DFT results

## first transition state in the aqueous cleavage of the Si-O bond of Si(OH)3-OH by H3PO4, 1 further explicit water, etchant at 1 mol/L, associative path; at this point: Si-O forms and H transfer
B3LYP-D4/C-PCM results
Si-O distance (bond to the leaving group): 1.685 Å
magnitude of the imaginary frequency: 617 cm-1
Si-O distance (forming bond): 1.935 Å
angle between the forming bond and the bond to the leaving group: 85 degrees

## the third intermediate in the aqueous cleavage of the Si-O bond of SiF3-OSn(OH)3 (a cluster model of a silicate of Sn) by HF with H3O⁺, 3 further explicit waters, etchant at 1 mol/L, its parts already together, associative path; at this point: adduct
B3LYP-D4/C-PCM results
Si-O distance (bond to the leaving group): 1.845 Å

## the second intermediate in the aqueous cleavage of the Si-O bond of Si(OH)3-OSi(OSiH3)3 (a cluster model of SiO2) by H3PO4, 3 further explicit waters, etchant at 1 mol/L, associative path; at this point: adduct
B3LYP-D4/C-PCM results
Si-O distance (bond to the leaving group): 1.975 Å

## gas-phase reaction Si(OCH3)4 + HI → SiI(OCH3)3 + CH3OH
ωB97X-D3(BJ) results
Si-O distance (reacting bond in the first reactant): 1.63 Å
Si-O Mayer bond order (reacting bond in the first reactant): 1.21
Hirshfeld charge on the Si in the first reactant: 0.55 e
H-I distance (reacting bond in the second reactant): 1.61 Å
H-I Mayer bond order (reacting bond in the second reactant): 0.99

## 1st TS for Si-O cleavage with HF2⁻(aq) as the etching species and the Si(OSiH3)F2-OSiH3 cluster standing in for SiO2, 4 further explicit waters, etchant at 1 mol/L, associative path; at this point: Si-F forms
B3LYP-D4/C-PCM results
Si-O distance (bond to the leaving group): 1.609 Å
magnitude of the imaginary frequency: 148 cm-1
Si-F distance (forming bond): 2.340 Å
angle between the forming bond and the bond to the leaving group: 82 degrees

## second transition state of F⁻ attack on the SiGe model cluster SiH(GeH3)2-OH in aqueous solution (Si–O cleavage pathway), 3 further explicit waters, etchant at 1 mol/L, associative path; at this point: Si-O breaks and 2 H transfers
B3LYP-D4/C-PCM results
Si-O distance (bond to the leaving group): 2.489 Å
magnitude of the imaginary frequency: 734 cm-1

## reactant complex of the gas-phase reaction MoO2(acac)2 + cyclo[NHSiH2NHSiH2] → MoO2(NHSiH2NHSiH2OC(CH3)(CHC(O)(CH3)))(acac), singlet; second reactant: a molecular model of a silazane ring of two Si; surface modeled: silicon nitride; acac: acetylacetonate
ωB97X-D3(BJ) results
Si-O distance (bond that the reaction forms): 3.28 Å
Si-O Mayer bond order (bond that the reaction forms): 0.00

## intermediate in the aqueous cleavage of the Si-O bond of Si(NH2)(OH)2-OSiH3 (a cluster model of silicon oxynitride) by H2PO4⁻, 3 further explicit waters, etchant at 1 mol/L, associative path; at this point: adduct
B3LYP-D4/C-PCM results
Si-O distance (bond to the leaving group): 1.669 Å

## the product complex of the gas-phase ligand exchange Co(acac)2 + Si2H6 → CoH(acac) + CH3C(O)CHC(CH3)OSiH2SiH3, quartet; acac: acetylacetonate
ωB97X-D3(BJ) results
Si-O distance (bond that the reaction forms): 1.70 Å
Si-O Mayer bond order (bond that the reaction forms): 0.99

## third transition state in the aqueous cleavage of the Si-O bond of Si(CH3)(OH)2-OSiH3 (a cluster model of a low-k organosilicate) by HF, 4 further explicit waters, etchant at 1 mol/L, associative path; at this point: Si-O breaks
B3LYP-D4/C-PCM results
Si-O distance (bond to the leaving group): 2.330 Å
magnitude of the imaginary frequency: 119 cm-1